First-principles data

SnSi₆C₂Ge₅ (P1, #1), antimony-on-germanium substitution (Sb_Ge) (site 1 of 5), 1 in 10 by r²SCAN+SOC -> DOS within ~0.4 eV of EF 0.126 states/eV per atom